At the MACE-MPA-0 (machine-learned potential) level, Sr2BiNbO6 (P4/mmm) shows a volume of 15.6 Å3/atom.
At the PBE level, Ag3Cl2Br (#139) shows a volume of 23.0 Å3/atom.
At the WC level, ordered CdS0.5Se0.5 (#12) (biaxially strained by +1.5% in the (100) plane) shows a volume of 21.2 Å3/atom.
According to PET-OMat-S+D3(BJ) (machine-learned potential), ordered GaTe0.25Se0.75 (#156) has a volume of 25.8 Å3/atom.